## RbPaSeS₂ (space group P4/mmm)
HSE results
computed smallest direct gap: 1.86 eV
computed band gap with SOC: 1.56 eV
computed min. direct gap (incl. SOC): 1.56 eV

## C₈H₁₂O₄S (space group P2₁)
HSE results
computed smallest direct gap: 5.34 eV
computed band gap with SOC: 5.29 eV

## Na₂C₂O₄N₈·3H₂O (space group C2)
HSE results
computed smallest direct gap: 2.95 eV
computed band gap with SOC: 2.91 eV

## Y₄O₄Te₃ (space group Amm2)
HSE results
computed smallest direct gap: 1.06 eV
computed band gap with SOC: 1.06 eV
computed min. direct gap (incl. SOC): 1.07 eV

## Tl₂Sm₂NpS₆ (space group C2/m)
HSE results
remark: 4f levels left out
computed smallest direct gap: 2.29 eV

## CsCO₂N₆ (space group P2₁/c)
HSE results
computed smallest direct gap: 4.50 eV
computed band gap with SOC: 4.50 eV

## In2H2Te2SO11 (space group C2/c)
HSE results
computed smallest direct gap: 5.19 eV
computed band gap with SOC: 5.07 eV
computed min. direct gap (incl. SOC): 5.15 eV

## Cs₂K₄Cu₂O₅ (space group C2/m)
HSE results
computed smallest direct gap: 2.85 eV